First-principles data

## Ca3AsPO8 (R3m)
GGA-PBEsol results
remark: doubtful: the cell and its end members may not have kept one structure
energy of mixing ΔE_mix (reference states: Ca3P2O8 and Ca3As2O8, both in space group R-3m): 12.06 meV atom⁻¹